{"compound": "SiOCH, modeled as methylated amorphous SiO2 with 2.8 Si-CH3 and 1.4 OH per nm²", "system": "reaction [C4H9O3P]H* + RuO4 → [C4H9O3P]ORuO2(OH)* at a full inhibitor layer of butylphosphonic acid (bound by BuPO3H2 + OH* → PC4H10O3* + H2O; 0.7 per nm²), in-plane cell area 1.45 nm²", "method": "ωB97M-V//r2SCAN+rVV10", "remark": "not checked against measurements; its electronic state is in doubt; one patch of a glass that a learned potential made; the slab may have a lower form", "TS energy relative to separated reactants [eV]": 0.73, "energy barrier with respect to the adsorbed state [eV]": 1.13}
{"compound": "one Ni atom on free-standing monolayer 1H-MoS2 with O in place of one S of the upper face", "method": "rev-vdW-DF2 on r2SCAN+rVV10 geometries", "remark": "not checked against measurements", "through-layer migration barrier for an atom landing on the upper face, relative to its landing site [eV]": 3.73, "through-layer migration barrier for an atom landing on the lower face, relative to its landing site [eV]": 4.20}
{"compound": "t-phase Hf0.5Zr0.5O2 (P42/nmc) with 6.25% Al (cation-site basis) and 1.56% compensating O vacancies (O-site basis)", "system": "epitaxially strained to the (111) plane of the polar phase at +1% biaxial strain, in its own lowest-energy orientation, single Hf15Zr15Al2O63 SQS", "method": "LDA", "remark": "not checked against measurements; the tetragonal cell is distorted, and is tetragonal only on average", "minimum pseudocubic lattice parameter [angstrom]": 5.012, "intermediate pseudocubic lattice parameter [angstrom]": 5.013, "longest pseudocubic lattice constant [angstrom]": 5.138}
{"compound": "clean m-HfO2(-111)", "system": "C atom (bonded to 3 C and Ru; one of 2 alike) of intact adsorbed Ru(EtCp)2, adsorbate coverage of 0.76 per nm²", "method": "r2SCAN+rVV10", "min. C-C bond distance [angstrom]": 1.43, "maximum bond distance r_max(C–C) [angstrom]": 1.50, "internuclear distance of the carbon-ruthenium bond [angstrom]": 2.17, "height h above the top non-H atom of the adsorbate-free slab [angstrom]": 4.3}
{"compound": "Si", "space_group": "P63/mmc", "system": "C on Si's site at the I3 (T2) stacking fault on (0001), charge 0", "method": "r2SCAN (VASP)", "relaxation volume at a bulk-like site far from the fault plane [Å3]": -24.8}
{"compound": "Cu single atom + V_S(top) in free-standing 1H-TaS2 monolayer", "method": "r2SCAN+rVV10 on rev-vdW-DF2 geometries", "remark": "this method missed its lab check; noisy, as this method makes the sheet falsely magnetic", "binding strength at the deepest site, measured from the isolated atom (positive if bound) [eV]": 3.28, "transition-state energy for penetration relative to the free atom [eV]": -0.67, "energy of the lowest-energy site referenced to the adatom on the pristine sheet [eV]": -0.04, "energy relative to an adatom on the pristine sheet at the transition state for passing through [eV]": 2.57}
{"compound": "BiI3-type vanadium(III) bromide", "method": "optB88-vdW//rev-vdW-DF2", "remark": "not checked against measurements; open d shells are described poorly without a U", "harmonic-phonon reaction enthalpy for formation from solid V and Br2 gas (298 K, 1 bar) [eV per atom]": -1.200}
{"compound": "Hf–O bond-breaking reaction between HF2⁻ and Hf(OH)3-OSi(OH)3 (hafnium silicate in the cluster approximation) under aqueous conditions", "system": "with 3 extra explicit water molecules and 1 M etchant, route where the new group first attaches to the metal", "method": "PBE0-D3(BJ)/SMD//B3LYP-D4", "remark": "this method missed its lab check; includes the metal's uptake of water; the metal may hold too few waters; forms with a further bridge, which can be much lower, were left out", "free energy of the pre-reaction complex with respect to the isolated reactants at 25 °C [kJ mol⁻¹]": -48.5, "first transition-state free energy referenced to the reactants at infinite separation (hafnium–fluorine bond formation, 25 °C) [kJ mol⁻¹]": -13.1, "Gibbs free energy of the first intermediate (bond intact, new non-water ligand on the metal) relative to the separated reactants at 25 °C [kJ mol⁻¹]": -88.3, "G_rel(TS2) at 25 °C (Hf–F bond making, isolated reactants = 0) [kJ mol⁻¹]": -35.9, "relative free energy of the bond-intact second intermediate bearing a new non-aqua ligand on the metal (25 °C, sum of isolated reactants set to zero) [kJ mol⁻¹]": -104.5, "Gibbs free energy of TS3 (2 H transfers) relative to the separated reactants at 25 °C [kJ mol⁻¹]": -71.4}